Simulation summary

At the r2SCAN+rVV10 level, the reaction Al(CH3)3(g) → Al(CH3)2* + CH3* (dissociative adsorption; Al(CH3)2 goes to the P atom and CH3 to the Ga atom) at two bonded surface atoms (bare Ga and bare P) on clean GaP(110) (1.25 nm² cell) shows a d_Al–P (newly formed bond, final state) of 2.35 Å and a d_C–Ga (newly formed bond, final state) of 1.97 Å.